First-principles data

Dy2Mo3O12 in P-421m was studied in r²SCAN (remark: 4f moments left out), where its magnetic moment equals 0.0 μ_B/atom.
Ba2Zr6N9 in P-31m, No. 162 was studied in PBEsol, where its magnetic moment equals 0.0 μ_B/atom.
Within r²SCAN, KSn2Ge3 in Amm2, No. 38 is found to have a magnetic moment of 0.0 μ_B/atom.
HfTiAu2 in P4mm, No. 99 was studied in r²SCAN (remark: the magnetic order is undecided), where its magnetic moment equals 0.0 μ_B/atom.
CdBe31Te32 in P-43m was studied in r²SCAN, where its magnetic moment equals 0.0 μ_B/atom.
Within r2SCAN+rVV10, NaAgMgSnO4 in P2_1/c, No. 14 is found to have a magnetic moment of 0.0 μ_B/atom.
Within PBEsol, Pd3Se in Cmcm, No. 63 is found to have a magnetic moment of 0.0 μ_B/atom.
Within r2SCAN+rVV10, LaCuSb2 in P4/nmm, No. 129 is found to have a magnetic moment of 0.0 μ_B/atom.
Within PBEsol, TaNbC in Pnma, No. 62 is found to have a magnetic moment of 0.0 μ_B/atom.
Within r²SCAN, AlBO3 (aluminum orthoborate) in P2_1/c, No. 14 is found to have a magnetic moment of 0.0 μ_B/atom.
stannite Cu2CdSiTe4 in I-42m was studied in HSEsol, where its magnetic moment equals 0.0 μ_B/atom.
NdCu16Zn7AlGe7S32 in Cm, No. 8 was studied in B3LYP (remark: 4f moments left out), where its magnetic moment equals 0.0 μ_B/atom.
Within r²SCAN, Nb3C2HS in P-3m1 is found to have a magnetic moment of 0.0 μ_B/atom.
Within r2SCAN+rVV10, Cu4Sn3Sb in P63/mmc is found to have a magnetic moment of 0.0 μ_B/atom.
Within r²SCAN, YAl2Si2 in P-3m1, No. 164 is found to have a magnetic moment of 0.0 μ_B/atom.
Y2CoSi in P6_3/mmc, No. 194 was studied in r²SCAN (remark: the magnetic order is undecided), where its magnetic moment equals 0.0 μ_B/atom.
Within r²SCAN, Li18ScHf3Zr5N17 in P1, No. 1 is found to have a magnetic moment of 0.0 μ_B/atom.
Within r²SCAN, TiPt5Si in Cm, No. 8 is found to have a magnetic moment of 0.0 μ_B/atom.
SrPd4Sn12 in Im-3, No. 204 was studied in r2SCAN+rVV10, where its magnetic moment equals 0.0 μ_B/atom.
ScW2N4 in P-3m1, No. 164 was studied in r²SCAN, where its magnetic moment equals 0.0 μ_B/atom.
BaTb2O4 in Pnma, No. 62 was studied in r²SCAN (remark: 4f moments left out), where its magnetic moment equals 0.0 μ_B/atom.
Hf16AgC12S8 in R-3m, No. 166 was studied in r²SCAN, where its magnetic moment equals 0.0 μ_B/atom.
Within r²SCAN, ZrGa2Ge in Amm2, No. 38 is found to have a magnetic moment of 0.0 μ_B/atom.
Within r2SCAN+rVV10, BaLa2MgSe5 in Pnma, No. 62 is found to have a magnetic moment of 0.0 μ_B/atom.
SO3 (sulfur trioxide) in P2_12_12_1, No. 19 was studied in SCAN, where its magnetic moment equals 0.0 μ_B/atom.
HfOsN4 in Cmcm, No. 63 was studied in r2SCAN+rVV10, where its magnetic moment equals 0.0 μ_B/atom.
NdNiGe3 in I4mm, No. 107 was studied in r²SCAN (remark: 4f moments left out), where its magnetic moment equals 0.0 μ_B/atom.
Within HSE06, geikielite (magnesium titanate) is found to have a magnetic moment of 0.0 μ_B/atom.
Within r2SCAN+D4, monoclinic gallium telluride is found to have a magnetic moment of 0.0 μ_B/atom.
Within r²SCAN, SrLa2NiS2 in P-3m1, No. 164 is found to have a magnetic moment of 0.0 μ_B/atom.
Within r2SCAN+U, CrSnAsO6 in P4_2nm, No. 102 is found to have a magnetic moment of 0.0 μ_B/atom.
Zn4Be3Si3O12 in P-43n, No. 218 was studied in r²SCAN, where its magnetic moment equals 0.0 μ_B/atom.